formula; symmetry; theory; formation energy [eV/atom]
Ba2CuSbF2; R3m, No. 160; r2SCAN+rVV10; -2.45